## AlCNi₃ (Pm3̄m, #221), on the lattice of MgCNi3
PBE results
bulk modulus: 171 GPa